Simulation summary

Crystal; Symmetry; Method; Bulk modulus B [GPa]
Ca2SF2; P-3m1; hybrid DFT (HSE06); 70
Ba3RuO5; Immm; MACE-MPA-0 (machine-learned potential); 83